PBEsol on HSE06 geometries run on 4H-SiC (space group P63mc), B on C's site next to vanadium (V, which isn't a vacancy) on Si's site, 4H polytype, charge -1, spin 1/2, on the quasi-cubic site of C and the quasi-cubic site of Si, about Cs symmetry, nucleus: Si with 4 C at 1.86 to 1.90 Å, 3.0 Å from the atom with the most spin, mean of 2 alike (remark: a mean over unlike nuclei or directions; sensitive to the k-mesh; the isotropic part lacks core polarization) finished: isotropic ²⁹Si hyperfine parameter A_iso = -36.2 MHz, axial spin-dipolar term b of the ²⁹Si A-tensor (A∥ = a_iso + 2b) = -0.83 MHz